First-principles data

- UY2NaS6 (R3, No. 146): r²SCAN+rVV10 m_n* parallel to the (001) plane 11 mₑ, electron effective mass along [001] 4.7 mₑ
- ZnLiNa3TeO6 (C2, No. 5): DFT (r2SCAN) electron mass in a direction 4° away from the perpendicular to the b–c plane 0.43 mₑ, b-axis electron effective mass 0.44 mₑ, electron m* at 4° relative to the c axis 0.47 mₑ
- C14H30O22S2Zn (P-1, No. 2): r²SCAN+rVV10 b-axis electron effective mass 3.3 mₑ, electron mass in a direction 8° away from the perpendicular to the b–c plane 11 mₑ
- Mg2BO3F (Pnma, No. 62): DFT (r2SCAN) b-axis electron effective mass 0.38 mₑ, electron effective mass along [001] 0.53 mₑ, electron effective mass m_e* along the a direction 0.56 mₑ